Simulation summary

| crystal | symmetry | system | functional | remark | result |
|---|---|---|---|---|---|
| NbAl3 | I4/mmm | D022 structure, in biaxial tension in (100), equal strains in the plane, free along its normal | PBEsol | not checked against measurements; in r2SCAN an instability sets in before the peak | ideal biaxial strength (first maximum of the true stress) 16.3 GPa; biaxial engineering strain at peak stress 11 % |
| gaseous WCl5(NH2) | - | name: amidopentachlorotungsten | binary-encounter-Bethe (BEB) theory on G0W0 levels//ωB97X-D3(BJ) | not checked against measurements | 100 eV total electron ionisation (EI) cross-section 24.1 Å²; 200 eV total electron ionisation (EI) cross-section 18.7 Å²; 500 eV total electron ionisation (EI) cross-section 10.7 Å²; 1000 eV total electron ionisation (EI) cross-section 6.45 Å² |
| initially bare 4H-SiC(11-20), after adsorbing 7.5 HF per nm² | - | removal of one surface atom as SiF4(g), 1.07 nm² cell | HSE06//r2SCAN+rVV10 | not checked against measurements; an upper bound | removal energy at the easiest site found, with any ligands taken from the surface 9.60 eV |
| monoclinic HfO2 | - | Ti_Hf–Al_Hf, charge 0, spin 1/2, about C1 symmetry, nucleus: O with 1 Al at 1.85 Å and 2 Hf at 2.03 to 2.13 Å, 2.68 Å from the atom with the most spin | r2SCAN on HSE06 geometries | a lower, rearranged state exists | nuclear quadrupole coupling constant of ¹⁷O -0.87 MHz; Voronoi spin population of the atom 0.047 electrons |
| reaction of Hf(OH)2F2 with H2O to form Hf(OH)3F and HF in the gas phase | - | - | collision-limit rate theory on ωB97M-V//ωB97X-D3(BJ) | this method missed its lab check on rates; no saddle was found, and the real rate may be far lower | log10 of an upper limit on the reaction probability per collision at 100 °C in the high-pressure limit -6.9; log10 of an upper limit on the reaction probability per collision at 200 °C in the high-pressure limit -5.4; log10 of an upper limit on the reaction probability per collision at 300 °C in the high-pressure limit -4.4; log10 of an upper limit on the reaction probability per collision at 400 °C in the high-pressure limit -3.7 |
| shorted metal-ferroelectric-metal structure of Pca2_1 Hf0.5Zr0.5O2(001) with Ti-terminated TiN(111) as top and bottom electrodes | - | thickness 8 cation planes, ordered alloy, NaCl-type TiN strained to the film, abrupt single-domain model, cubic fluorite as the polarization reference, top interface with 1/2 additional F per outermost cation, polarization down (away from the top) | LDA on r2SCAN+rVV10 geometries | not checked against measurements | out-of-plane internal field E_int in the film (positive if parallel to the polarization) -1.4 MV/cm |
| the intermediate in the aqueous cleavage of the Ge-Ge bond of Ge(OH)2-Ge on an edge of a ten-atom cage cut from germanium and capped with H, as on a (100) face (a cluster model of germanium) by water | - | 3 further explicit waters, in pure water, direct path with no adduct; at this point: with the bond broken and a new group on the center | ωB97M-V/SMD//B3LYP-D4 | - | IAO charge on the central Ge atom 1.33 e; q_IAO(leaving Ge) -0.40 e |
| surface step Ti(N(CH3)2)2(NH3)Cl2* → Ti(N(CH3)2)2(NH3)Cl* + Cl* on the mixed N/Ti-terminated TiN(100) surface | - | - | rev-vdW-DF2 | this method missed its lab check; the top lies below the separated reactants or products | forward barrier Ea,fwd, referenced to the adsorbed reactant 0.98 eV |
| Ge | - | Sn_Ge–N_Ge, M_tot = 0 μ_B at q = +1, M_tot = 1 μ_B at q = 0 | r2SCAN | depends on the cell's size; such barriers missed their lab check, and real ones can be far lower | Marcus electron-capture barrier, q = +1 0.95 eV; Eb,p (classical, CC diagram, q = 0 before capture) 0.05 eV; Marcus barrier for hole capture in charge state 0 0.06 eV |
| the reaction Si3H8* → SiH3SiH2SiH2* + H* on Co/Si-terminated CoSi(100) precovered with 1.9 (Cp) per nm² | - | 1.56 nm² cell | r2SCAN+rVV10//rev-vdW-DF2 | the same calculation in rev-vdW-DF2 missed its lab check on clean surfaces' barriers; the slab's lower magnetic state isn't used | apparent activation energy relative to the gas-phase reactant -3.24 eV |
| Si | - | Ni_i–Zn_Si, lowest-energy configuration for each charge state | DD-r2SCAN | the spin is unsure | acceptor ionization energy (0/1−) 0.58 eV; d(ET − EV)/dp, 0/-1 level 16 meV/GPa; pressure dependence of the (0/-1) level depth below EC, d(EC − ET)/dP -33 meV/GPa |
| ordered Ga0.875Al0.125As | No. 216 | Si_i defect, alloy with an ordered atomic arrangement | HSE06 | a lower state may be missing; spin-orbit coupling matters here, and is left out; this method missed its lab check | E(2+/0) - E_VBM 0.91 eV; E_CBM - E(2+/0) 0.58 eV |